Within LAK on r2SCAN geometries, an O atom (bonded to 1 In and 2 Ga at 1.82 to 2.14 Å) in amorphous In-Ga-Zn oxide (In:Ga:Zn = 2:3:1) (defect-free, quenched sample 7) (remark: such values missed their lab check; a learned potential made the glass) is found to have a ¹⁷O quadrupolar coupling constant C_Q of 3.78 MHz.
Within LAK on r2SCAN geometries, an O atom (bonded to 3 Ga; 2.94 Å from the defect) at an O vacancy with one H 2.2 Å away (charge -1; as H on metal; the missing O was bonded to 2 Ga and 1 Zn; the metals nearest to the vacant site are Ga at 1.4 Å, Ga at 1.6 Å, Zn at 2.4 Å, Ga at 2.7 Å and Zn at 3.1 Å) in a-GaZnO (Ga:Zn = 5:1) (remark: such values missed their lab check; a learned potential made the glass; metals trap two of the electrons) is found to have a ¹⁷O quadrupolar coupling constant C_Q of 5.35 MHz.
Within LAK on r2SCAN geometries, an O atom (bonded to 1 In and 2 Ga; 3.68 Å from the defect) at interstitial H (charge -1; as a hydroxyl; nearest metals Ga at 2.3 Å, Ga at 2.5 Å, In at 2.5 Å, Ga at 2.9 Å and In at 3.0 Å) in a-InGaO (In:Ga = 1:2) (remark: such values missed their lab check; a learned potential made the glass; metals trap two of the electrons, and in HSE06 such forms are almost never as stable as charge +1; includes a lasting rearrangement of the glass) is found to have a ¹⁷O quadrupolar coupling constant C_Q of 4.24 MHz.